Calculated properties

formula, symmetry, functional, mean Bader effective charge QB of Ti [e], mean Bader effective charge QB of B [e], mean Bader effective charge QB of Te [e]
Ti3BTe, P21/m, r²SCAN, 0.96, -1.39, -1.50